Calculated properties

Mo (Im-3m, #229), He in an interstitial position, He at its preferred site, with 4 Mo in its coordination shell / r2SCAN meta-GGA / shortest He-Mo distance 1.93 Å / distance of He from the nearest ideal Mo site 1.76 Å